| Compound | Symmetry | Case | Functional | Remark | Result |
|---|---|---|---|---|---|
| luzonite Ga3AlAs4 | P-43m | Re on Al's site, an ordered alloy | G0W0@r²SCAN + r²SCAN relaxation energies | spin-orbit coupling matters here, and is left out; less sure for a partly filled d or f shell; not converged with the cell's size; not checked against measurements | donor level (+/0) above E_v 0.48 eV |
| gallium antimonide | F-43m, #216 | (111)[11-2] shear superimposed on a constant hydrostatic tensile stress of 2 GPa, other stress components relaxed, stress and strain relative to the hydrostatic state | r²SCAN | - | volumetric strain at a shear strain of 21% -0.5 %; volumetric strain at a shear strain of 24.5% -0.9 %; volumetric strain at a shear strain of 28% -1.4 %; volumetric strain at a shear strain of 31.5% -2.1 %; volumetric strain at a shear strain of 35% -2.8 %; volumetric strain at a shear strain of 38.5% -3.7 % |
| cubic gallium phosphide | - | P_Ga, q = +1, S = 1/2, approximately C_3v symmetry | DD-PBE0 on HSE06 geometries | - | net unpaired spin on all gallium atoms combined 0.14 electrons; net unpaired spin on all phosphorus atoms combined 0.86 electrons |
| baddeleyite-type hafnium oxide | - | Zr_Hf-In_Hf complex, charge +1, spin 1, about C1 symmetry, nucleus: Zr with 7 O at 2.04 to 2.22 Å, part of the defect, 2.15 Å from the atom with the most spin | DD-PBE0 on HSE06 geometries | the isotropic part lacks core polarization | ⁹¹Zr dipolar hyperfine term T (A∥ = a_iso + 2T) -0.29 MHz |
| ligand-exchange equilibrium [Pt(C2H8N2)(H2O)2]²⁺ + C2H8N2 ⇌ [Pt(C2H8N2)2]²⁺ + 2 H2O in water | - | ligand, in any protonation state: ethylenediamine | DLPNO-CCSD(T)/CBS//B3LYP-D4 plus ωB97M-V/SMD solvation with no outer waters | the same calculation in ωB97M-V/SMD missed its lab check; the method's mean absolute error on like measurements is 9.5 log units | log10 of the complex formation constant at 25 °C 32.0 |
| the gas-phase oxidative addition CuCp + SiH2Cl2 → Cu(SiH2Cl)CpCl | - | - | transition-state theory with Eckart tunneling on ωB97M-V//ωB97X-D3(BJ) | this method missed its lab check on rates; overstated, as the saddle lies below the reactants; may be far slower at low pressure | log10 of the fraction of collisions leading to reaction at 100 °C (high-pressure limit) -1.5; log10 of the fraction of collisions leading to reaction at 200 °C (high-pressure limit) -2.3; log10 of the fraction of collisions leading to reaction at 300 °C (high-pressure limit) -2.8; log10 of the fraction of collisions leading to reaction at 400 °C (high-pressure limit) -3.2 |
| Mo | Im-3m | randomly placed Mn atoms on Mo sites, 12.0 per 100 lattice sites, begun with parallel moments, atoms at rest, averaged over directions, two spin channels in parallel | r²SCAN + Kubo-Greenwood on PBEsol geometries | spin mixing could raise it severalfold; functionals differ widely on it; from only two cells; some moments ended antiparallel, which may not be the lowest order; this functional tends to overestimate metals' moments | ρ_0 25.5 μΩ cm; residual electrical resistivity normalized by defect concentration 2.1 μΩ cm per % of sites |
| reaction Hf(N(CH3)2)* → Hf(CH3NCH2)* + H* on Si-terminated HfSi(210) (axes b < c < a) | - | - | RPBE//rev-vdW-DF2 | this method puts whole depositions too far uphill | reaction energy for separately adsorbed reactants and products 0.03 eV |